formula  space group  system  method  remark  binding energy Eb between the vacancy and the Cl interstitial (zero-point vibrations omitted, positive if binding is favourable) [eV]  Cl–vacancy binding energy (relative to interstitial Cl, positive for attraction, with r2SCAN ZPE correction) [eV]
RuO2  P42/mnm  Cl at a vacancy trap on the O sublattice, Cl next to 3 Ru and 5 O  PBEsol on rescaled r2SCAN geometries  not checked against measurements; run without spin, though r2SCAN would give the crystal moments  6.16  6.16
Ta2C  P-3m1  Cl at a vacancy trap on the Ta sublattice, Cl next to 3 Ta and 3 C  RPBE on rescaled r2SCAN geometries  not checked against measurements; the lowest interstitial has a host atom off its site, which may take a high barrier to reach; in the undisturbed crystal it would dissolve less, bind to vacancies more strongly and perhaps move faster  5.73  5.74
AlTa2C  P63/mmc  Cl at a vacancy trap on the Ta sublattice, Cl next to 3 Al and 1 Ta  r2SCAN+rVV10 on rescaled r2SCAN geometries  not checked against measurements  1.66  1.67
Ni2Si  Pnma  Cl at a vacancy trap on the Si sublattice, Cl next to 9 Ni  PBEsol on rescaled r2SCAN geometries  not checked against measurements; the small cell strains the interstitial, raising its energy  4.38  4.40